First-principles data

At the PBEsol+D3 level, InSbTe3 (Cm) shows a computed energy gap of 0.00 eV.